Calculated properties

Si(111), with one H on each top Si atom, then modified (H replaced by F: 0.9 per nm²), recoil ejection of SiF from the surface, kick along the outward normal to the group SiF as a whole, which has 3 Si-Si bonds to the surface and whose Si lies 1.63 Å below the highest atom, 1.15 nm² cell at 0 K; r²SCAN (remark: this method missed its lab check on differences between elements' cohesive energies); unrelaxed binding energy of SiF (cost of removal as a neutral unit, all atoms fixed): 6.29 eV